crystal; case; theory; remark; energy of the final state relative to the neutral dangling bond alone, H2 in the gas and an electron at the conduction edge of Si [eV]
threefold-coordinated Si atom bonded to two Si and one O, close to the interface of HfO2/SiO2 on Si(001); 0.5 Å into the Si from interface 4, the lower (001) face of Si against SiO2, total charge -1, reaction: Si-H + H in a bond of the channel → bare Si + H2; HSE06; "one path at one site in one model; the bonds that change differ from those named; the products have a lower arrangement; this method missed its lab check"; 0.06
Si DB backed by three Si atoms near the Si(001)/SiO2 interface, interface model 3; 0.8 Å into the Si from interface 2, total charge -1, reaction: Si-H + H in a bond of the channel → bare Si + H2; HSE06; "one path at one site in one model; the bonds that change differ from those named; the products have a lower arrangement; this method missed its lab check"; 0.53